Calculated properties

r2SCAN on HSE06 geometries predicts that the Ge$_\text{Ga}$-Fe$_\text{Ga}$ associate in GaN (charge +1, spin 5/2, about Cs symmetry) has a net spin on all the Fe atoms of 4.00 electrons, a net spin on all the Ga atoms of 0.12 electrons, a net spin on all the Ge atoms of 0.01 electrons and a net spin on all the N atoms of 0.88 electrons.